Simulation summary

- ordered Sc<sub>2</sub>S<sub>0.5</sub>Se<sub>2.5</sub> (space group C2/m): DFT-r2SCAN volume per atom 23.9 A^3/atom